Calculated properties

formula & space group & theory & formation energy [eV/atom] \\
\hline
B₄InTi₃ & P-6m2 & BEEF-vdW & -0.83 \\
orthorhombic BeN₂Si & - & r2SCAN & -1.39 \\